Computed values

Al₂SbAs (No. 115), chlorine substituting for arsenic, chemically ordered alloy
functional: r²SCAN+rVV10
nearest-neighbour distance d_NN of Cl (neighbour: Al), charge +2: 2.41 Å
Cl displacement from the ideal lattice site, charge state +2: 0.40 Å
nearest-neighbour distance d_NN of Cl (neighbour: Al), charge 0: 2.36 Å
Cl displacement from the ideal lattice site, charge state 0: 1.11 Å